Simulation summary

Crystal  Space group  Case  Method  Remark  Result
Ag2SnSe3  Cm  V substituting for Sn, 1 in 6  r2SCAN  -  net spin moment of the cell 1 μB; largest spin moment on one atom 1.175 μB
chalcopyrite copper aluminium diselenide  I-42d  boron substitutional on copper, on 1 of 8 sublattice sites  HSE06  doubtful  net spin moment of the cell 0.000 μB
Sr2CrNbO6  C2/m  N(O) (5-fold site), 1 out of 18  PBEsol  not the ground state  net spin moment of the cell 8 μB; largest spin moment on one atom 2.188 μB
SrCaNI  R3m  Bi(Ca), 1 out of 7  AM05  -  net spin moment of the cell 0.999 μB; largest spin moment on one atom 0.199 μB
Na2HOBr  P21/m  neutral H vacancy, 30-atom cell  WC  -  net spin moment of the cell 1 μB; largest spin moment on one atom 0.914 μB
L12 FePd3  -  Ca(Pd), 1 out of 24  PBEsol  doubtful  net spin moment of the cell 32.23 μB
silver aluminum sulfide  P3m1  Nb(Ag), 1 out of 9  AM05  -  net spin moment of the cell 3.91 μB; largest spin moment on one atom 1.807 μB
CsNbP2O8  C2/m  neutral Cu(i), cell size N_atoms = 36  LDA+U  doubtful  net spin moment of the cell 0.000 μB; largest spin moment on one atom 0.000 μB